Computed values

r2SCAN+SOC gives CaPtH6 [No. 166] a valence spin splitting of 0.00 meV, a valence spin splitting coefficient α of 0.00 eV Å, a conduction spin splitting of 0.00 meV and a conduction spin splitting coefficient α of 0.00 eV Å.